Calculated properties

BaCaPt$_2$Ga$_4$ (No. 38) was studied in DFT-r2SCAN, where its L* value equals 78, its a* coordinate in CIELAB color space equals 3, its b* (CIELAB color) equals 8 and its C*$_{ab}$ equals 8.